Calculated properties

AlSbO$_{4}$ (Cmmm); AFQMC on cohesion (with the RPA's size correction); E$_{coh}$ (AFQMC): 5.23 eV atom⁻¹; correlation share of E$_{coh}$: 42 %
MgCN$_{2}$ (R$\bar{3}$m); AFQMC on cohesion (with the RPA's size correction); E$_{coh}$ (AFQMC): 5.40 eV atom⁻¹; correlation share of E$_{coh}$: 38 %
CsZnN (cesium zinc nitride) (Cmcm); AFQMC on cohesion (with the RPA's size correction); E$_{coh}$ (AFQMC): 2.33 eV atom⁻¹; correlation share of E$_{coh}$: 74 %
Rb$_{2}$CaBr$_{4}$ (rubidium calcium bromide) (I4/mmm); AFQMC on cohesion (with the RPA's size correction); E$_{coh}$ (AFQMC): 3.44 eV atom⁻¹; correlation share of E$_{coh}$: 24 %